Calculated properties

A neutral B-on-N antisite defect in Y2CoNiB2N2 (P-4m2) (32-atom cell) was studied in r2SCAN, where its average outward displacement of the defect's nearest neighbors equals 0.169 Å and its largest atomic shift in the host crystal equals 0.169 Å.
SrY3Au4Al4 (Pm) was studied in MACE-MPA-0 (machine-learned potential), where its transverse acoustic velocity vT in polycrystalline form equals 1.944 km/s and its Debye temperature ΘD from the average sound velocity equals 231.9 K.
A substitutional Pd impurity at the Pt site (site 1 of 2) in Pt4Cu3 (R3) (1 in 16) was studied in HISS, where its electronic density of states near the Fermi level (within about 0.4 eV) equals 0.442 states/eV per atom.
A neutral Ga-on-Sc antisite defect in ScHf2Ga9 (P4/mmm) (48-atom cell) was studied in r2SCAN, where its average outward displacement of the defect's nearest neighbors equals -0.038 Å and its largest atomic shift in the host crystal equals 0.040 Å.
Within r2SCAN, a substitutional K impurity at the Cs site in CsYbCl3 (R-3m) (1 in 7) is found to have a substitution energy of 0.55 eV.
Within r2SCAN, a GdPt2In(10-10) slab (P63/mmc) (7.9 Å film) (remark: doubtful: it includes the strain energy of another functional's geometry) is found to have a γ_surf of 1.60 J m-2.
Within LAK, Pb4Cd2Se5Te (P-3m1) (remark: doubtful: it includes the strain energy of another functional's geometry) is found to have a formation enthalpy of -0.61 eV/atom.
Within HSEsol, a Ca3Ga2Ge2(010) slab (Immm) (11.1 Å film) is found to have a calculated band gap Eg of 0.00 eV.
Within PET-OMat-S+D3(BJ) (machine-learned potential), a neutral Hf self-interstitial in Hf5S6Se2Te2 (Cm) (30-atom cell, from the pure elements) is found to have a ΔEf of -1.24 eV.
A neutral Te vacancy (4-fold site) in Sr2Bi2O2Te3 (C2/m) (27-atom cell, from the pure elements) was studied in r2SCAN, where its ΔEf equals 1.88 eV.
Within r2SCAN, P substituting for Te in Sc2Pd8Te (P4/mmm) (1 in 4) is found to have an electronic density of states near the Fermi level (within about 0.4 eV) of 0.274 states/eV per atom.
The (100) surface of SrMg2InSn (I4mm) (7.0 Å film) was studied in r²SCAN+SOC, where its E_vac − EF equals 3.55 eV.